First-principles data

VSe2 (P-3m1, No. 164), biaxially strained by +2.25% in the (0001) plane by r2SCAN+rVV10 → total magnetic moment per atom 0.0 μ_B/atom
Fe4V2O9 (P2_1/c, No. 14) by PBE+U → total magnetic moment per atom 0.0 μ_B/atom
Na6CrO5 (Cmcm, No. 63) by PBE+U → total magnetic moment per atom 0.2 μ_B/atom
TiInP2 (P4/mmm, No. 123), keeping the ScInP2 lattice by DFT-PBEsol → total magnetic moment per atom 0.0 μ_B/atom